Computed values

Formula  System  Method  Remark  Energy of reaction (final minus initial state) [eV]
ordinary near-interface As–As bond in Al2O3/In0.5Ga0.5As(001) (As-terminated substrate)  1.2 Å into the In0.5Ga0.5As from interface 1, the upper As-terminated (001) face of In0.5Ga0.5As against Al2O3, total charge 0, reaction: among the atoms of As-As + H2O, a step that breaks As-Al and O-H and forms As-H  DFT (r2SCAN)  one path at one site in one model; not checked against measurements  -0.57
•Ga≡N3 defect near the interface of Si3N4 on polar-face GaN  0.6 Å into the GaN from interface 1, the Ga face, (0001), of GaN against Si3N4, total charge 0, reaction: Ga-H + HF → Ga-F + H2  DFT (r2SCAN)  one path at one site in one model; not checked against measurements  -0.89
O vacancy in the vicinity of the a-Al2O3/a-ZrO2 interface  1.9 Å into the amorphous Al2O3 from interface 1, total charge +1, reaction: H in the O vacancy → the vacancy + H on a nearby anion  HISS  one path at one site in one model; the reactants have a lower arrangement; the products have a lower arrangement; not checked against measurements  1.08
unsaturated Si bond on an Si atom bonded to one Ge, one O and one Si near the interface of HfO2/SiO2 on Si0.75Ge0.25(001) with the in-plane lattice constant of Si  0.6 Å into the Si0.75Ge0.25 from interface 1, the upper (001) face of Si0.75Ge0.25 against SiO2, total charge 0, reaction: Si-H + H′2 → Si-H′ + HH′  hybrid DFT (HSE06)  one path at one site in one model; an end point may not be fully relaxed; this method missed its lab check  -0.25
O vacancy in the vicinity of the a-Al2O3/a-HfO2 interface  0.9 Å into the amorphous HfO2 from interface 1, total charge 0, reaction: among the atoms of the O vacancy + H2, a step that breaks Hf-H, Hf-H and Al-H and forms Hf-H, Hf-H and Al-H  DFT (r2SCAN)  one path at one site in one model; not checked against measurements  0.00
a Si dangling bond (backed by three C) near the interface of SiO2 on the polar faces of 4H-SiC  0.8 Å into the 4H-SiC from interface 1, the Si face, (0001), of 4H-SiC against SiO2, total charge 0, reaction: Si• + HF → Si-F + H  LC-ωPBE  one path at one site in one model; the released atom ends up bonded, not free; not checked against measurements  -1.91
regular Ga–O bond near the interface between amorphous In3GaZn2O8 and amorphous Al2O3 on top of it  0.4 Å into the amorphous Al2O3 from interface 1, total charge 0, reaction: Ga-O + NH3 → Ga-NH2 + H-O  DFT (r2SCAN)  one path at one site in one model; the products have a lower arrangement; not checked against measurements  1.50
regular Al–O bond near the interface between amorphous InGaZn4O7 and amorphous Al2O3 on top of it  1.3 Å into the amorphous Al2O3 from interface 2, total charge 0, reaction: Al-O + H2 → Al-H + H-O  HISS  one path at one site in one model; not checked against measurements  2.02
a regular Si-O bond near the interface of amorphous SiO2 on amorphous InGaZnO4  0.1 Å into the amorphous InGaZnO4 from interface 2, total charge 0, reaction: Si-O + H2 → Si-H + H-O  RPBE  one path at one site in one model; an end point may not be fully relaxed; the path dips below its start; the path dips below its end; the products have a lower arrangement; not checked against measurements  1.23
normal O site near the interface of an amorphous HfO2 film on amorphous InGaZnO4  3.3 Å into the amorphous HfO2 from interface 2, total charge +1, reaction: O-H → H on another O, sought towards the channel's middle  hybrid DFT (HSE06)  one path at one site in one model; the reactants have a lower arrangement; the products have a lower arrangement; not checked against measurements  -0.10
normal O site near the interface of an amorphous HfO2 film on amorphous InGa3Zn2O8  6.3 Å into the amorphous InGa3Zn2O8 from interface 2, total charge +1, reaction: O-H → H on another O, sought towards the channel's middle  DFT (r2SCAN)  one path at one site in one model; the start is hardly a minimum; the reactants have a lower arrangement; the products have a lower arrangement; not checked against measurements  -0.73
near-interface N dangling bond with two N-Si back bonds in a nitrided-SiO2/Si(110) stack  0.3 Å into the amorphous SiO2 from interface 2, total charge +1, reaction: among the atoms of N-H + H on an anion, a step that breaks Si-Si, Si-H, Si-H and N-H and forms Si-N, Si-Si and H-H  hybrid DFT (HSE06)  one path at one site in one model; not checked against measurements  0.34
normal O site near the interface of an amorphous HfO2 film on amorphous In3GaZn2O8  1.6 Å into the amorphous In3GaZn2O8 from interface 2, total charge +1, reaction: O-H → H on another O, sought towards the channel's middle  DFT (r2SCAN)  one path at one site in one model; the end is hardly a minimum; the reactants have a lower arrangement; the products have a lower arrangement; not checked against measurements  0.32
regular Al–O bond near the interface between amorphous InGa3Zn2O8 and amorphous Al2O3 on top of it  0.1 Å into the amorphous InGa3Zn2O8 from interface 1, total charge 0, reaction: among the atoms of Al-O + H2, a step that breaks In-O and H-H and forms In-H, Zn-O and O-H  RPBE  one path at one site in one model; not checked against measurements  0.92
ordinary near-interface As–As bond in Al2O3/GaAs(001) (As-terminated substrate)  1.0 Å into the GaAs from interface 1, the upper As-terminated (001) face of GaAs against Al2O3, total charge 0, reaction: As-As + H2O → As-OH + H-As  RPBE  one path at one site in one model; an end point may not be fully relaxed; not checked against measurements  1.16
threefold-coordinated Si atom with one dangling bond and three C neighbours, near the interface between Al2O3 and 4H-SiC(0001)  0.8 Å into the 4H-SiC from interface 1, the Si face, (0001), of 4H-SiC against Al2O3, total charge 0, reaction: Si• + H2O → Si-OH + H  DFT (r2SCAN)  one path at one site in one model; an end point may not be fully relaxed; the path dips below its end; not checked against measurements  -0.49
O vacancy in the vicinity of the a-InGaZn4O7/a-HfO2 interface  1.8 Å into the amorphous InGaZn4O7 from interface 1, total charge +1, reaction: H in the O vacancy → the vacancy + H on a nearby anion  HISS  one path at one site in one model; the products have a lower arrangement; not checked against measurements  0.48
a regular Al-O bond near the interface of amorphous Al2O3 on amorphous InGaZnO4  0.1 Å into the amorphous InGaZnO4 from interface 1, total charge 0, reaction: Al-O + H2 → Al-H + H-O  r²SCAN+rVV10  one path at one site in one model; the bonds that change differ from those named; not checked against measurements  1.67
near-interface N-Al3 dangling bond for Al2O3 on Al0.25Ga0.75N(0001)  1.1 Å into the Al0.25Ga0.75N from interface 2, the N face, (000-1), of Al0.25Ga0.75N against Al2O3, total charge 0, reaction: N• + H2 → N-H + H  HISS  one path at one site in one model; the start was held apart, and is no minimum; the H2 is bound to the site; the released atom ends up bonded, not free; not checked against measurements  -0.75
Si4O5N2 on a Si(001) substrate  Si dangling bond (backed by three Si, a centre of the Pb family) near the interface, 0.9 Å into the Si from interface 1, total charge 0, reaction: Si• + HF → Si-F + H  RPBE  one path at one site in one model; the released atom ends up bonded, not free; not checked against measurements  -0.66
Ge dangling bond back-bonded to three Ge atoms near the GeO2/Ge(001) interface  1.5 Å into the Ge from interface 2, total charge +1, reaction: Ge-H → bare Ge + H in a nearby bond  HISS  one path at one site in one model; the products have a lower arrangement; a carrier stays in the bands, so the reacting atoms have another charge; not checked against measurements  1.46
Si dangling bond back-bonded to three Si atoms near the HfO2/Si(001) interface  0.6 Å into the Si from interface 1, the upper (001) face of Si against HfO2, total charge 0, reaction: Si• + H2O → Si-OH + H  HISS  one path at one site in one model; the released atom ends up bonded, not free; an end point may not be fully relaxed; not checked against measurements  0.42
N vacancy near the interface of Si3N4 deposited on the polar faces of Al0.25Ga0.75N  1.2 Å into the amorphous Si3N4 from interface 1, the metal face, (0001), of Al0.25Ga0.75N against Si3N4, total charge +2, reaction: H in the N vacancy → the vacancy + H on a nearby anion  hybrid DFT (HSE06)  one path at one site in one model; the products have a lower arrangement; not checked against measurements  0.12
Ge_2O≡Ge dangling bond near the Ge(001)/Al2O3 interface  0.3 Å into the Ge from interface 2, the lower (001) face of Ge against Al2O3, total charge 0, reaction: Ge• + HF → Ge-F + H  RPBE  one path at one site in one model; the released atom ends up bonded, not free; the start was held apart, and is no minimum; not checked against measurements  -0.22